Calculated properties

## Al₂GeNiO₆ (space group #146)
r2SCAN+U results
K_0: 239 GPa

## C₃MoTa₂ (space group #139)
r²SCAN results
K_0: 336 GPa

## Ca₂CuSbTe (space group #194)
r2SCAN+rVV10 results
K_0: 52 GPa

## calcium thiosilicate (space group #62)
r2SCAN+rVV10 results
K_0: 48 GPa